[r²SCAN] wurtzite AlN (P63mc), interstitial Ta, charge +5: interatomic separation r(Ta-N) for the 3 N atoms closest to Ta = 1.96 Å, Ta–N stretching force constant for the 3 nearest N neighbors = 15.4 eV/Å², interatomic distance r between Ta and its 4th–6th closest N atoms = 2.36 Å, radial spring constant between tantalum and the 4th to 6th closest nitrogen atoms = -1.4 eV/Å²